Simulation summary

r2SCAN gives a neutral S vacancy defect (VS) in Pb7S6Se (R-3) (28-atom supercell) an average outward relaxation of the first-neighbor shell around the defect of -0.036 Å and a maximum host-atom displacement Δr_max of 0.101 Å.
PBEsol gives CaMnIrO4 (P2/m) an average volume per atom of 12 Å³/atom.
r2SCAN gives the (100) surface of Ta4VGe3 (I4/mcm) (10.0 Å film) a DOS within ~0.2 eV of EF of 0.699 states/eV per atom.
PBEsol predicts that Re substituting for Hf in tetragonal SrHfO3 (I4/mcm) (1 in 8) (remark: doubtful: two programs disagree under PBEsol) has a largest atomic spin magnetic moment of 1.542 μ_B.